TiOF (0001) (#166) (5.8 Å thin film) was studied in DFT-PBEsol, where its surface energy per unit area equals 0.24 J/m².

Nb2WCN2 (Amm2) was studied in PET-OMat-S (machine-learned potential), where its G_VRH equals 221.7 GPa and its polycrystalline Young's modulus (Hill) equals 543.9 GPa.

Within DFT-PBEsol, Ga substituting for Hg (next to 3 S and 1 Se) in Hg2Zn3S2Se3 (Cm) (1 in 6) (remark: doubtful: the moment doesn't fit the electron count, so bands are partly filled on this k-mesh) is found to have a total spin moment ms of the cell of 0.536 μ_B and a largest atomic spin magnetic moment of 0.035 μ_B.

The (11-20) surface of Co2AsI (P-6m2) (9.0 Å film) was studied in DFT-PBEsol, where its vacuum work function equals 4.61 eV.

A (10-11) film of Ni3S2 (about 12 Å thick, with Ga for the outermost Ni) was studied in DFT-PBE, where its calculated VBM–CBM gap equals 0.00 eV.

Within DFT-PBE, Ni3In2Bi2 (001) (#12) (10.4 Å thin film) is found to have a vacuum work function of 4.18 eV.

Within r2SCAN+D3(BJ), a 2D sheet of WSSe (#156) (4-layer slab) (remark: doubtful) is found to have a vacuum work function of 3.42 eV.

Within MACE-MPA-0+D3(BJ) (machine-learned potential), half-Heusler YNiBi (#216) is found to have a cell volume per atom of 22.2 A^3/atom.

Within PW91, a substitutional Li impurity at the Cu site (Li_Cu) (6-fold site) in Ti4Cu2O (#216) (1 out of 8) (remark: doubtful: it includes the strain energy of another functional's geometry) is found to have a substitution energy of 0.71 eV.

Within DFT-PBE, CaCu2Si2 (100) (#139) (4.1 Å thin film) is found to have a mean density of states in a window of roughly ±0.2 eV centred on EF of 0.576 states/eV per atom.

Within PBE+D3(BJ), a 2D sheet of ZrTe2 (#164) (3-layer slab) is found to have a mean density of states in a window of roughly ±0.2 eV centred on EF of 0.329 states/eV per atom.

Within DFT-PBE, Li2CuO2 (010) (#71) (7.4 Å thin film) (remark: doubtful: it includes the strain energy of another functional's geometry) is found to have a surface energy per unit area of 0.61 J/m².

The (001) surface of B33 ZrNi (Cmcm) (8.1 Å film) was studied in SCAN, where its calculated VBM–CBM gap equals 0.00 eV. In the lab, bulk ZrNi (CrB type, Cmcm) shows a band gap of 0 eV (a metal, no gap).

A neutral Sn vacancy (site 1 of 2) in PbSn3O8 (Cmmm) (24-atom cell, from the pure elements) was studied in vdW-DF-cx, where its formation enthalpy equals 11.57 eV.

NiPdPt4Ge3 (#6) was studied in SevenNet-l3i5 (machine-learned potential), where its cell volume per atom equals 15.4 A^3/atom.

The (110) surface of CdO (Fm-3m) (8.3 Å film) was studied in BLYP (remark: doubtful: it includes the strain energy of another functional's geometry), where its surface energy per unit area equals 0.91 J/m². As measured, CdO (Fm-3m) has a mean surface energy of 0.5 J/m² (rough surface enthalpy from heat of dissolution of powder, heat of solution calorimetry).

InGaSbAs (11-20) (#160) (4.3 Å thin film) was studied in DFT-PBEsol, where its valence band maximum below the vacuum level equals 4.97 eV.

Within HSE06@PBE, a 2D sheet of Al4InGaTe3Se3 is found to have a calculated VBM–CBM gap of 2.51 eV.

Within HSE06@PBE, WMoSe3Te (#156) is found to have a calculated VBM–CBM gap of 1.05 eV.

Within AM05, Pb5S4Se (100) (#71) (4.3 Å thin film) is found to have a valence band maximum below the vacuum level of 4.72 eV.

Within PBE0@PBE, HfSiC2 (11-20) (#160) (9.8 Å thin film) is found to have a calculated VBM–CBM gap of 2.19 eV.

Within PET-OMat-S (machine-learned potential), VReSi4 (100) (#12) (11.5 Å thin film) is found to have a surface energy per unit area of 2.24 J/m².

Within HSE06@PBE, a slab cut parallel to the (010) plane of InGaAlAs3 (film thickness ca. 10 Å, Miller indices {100} in the underlying tetragonal lattice, Sb substitution at the outermost As positions) is found to have a calculated VBM–CBM gap of 0.86 eV.

Within PET-OMat-S (machine-learned potential), Fe2Co2Ni (#12) is found to have a cell volume per atom of 11.2 A^3/atom.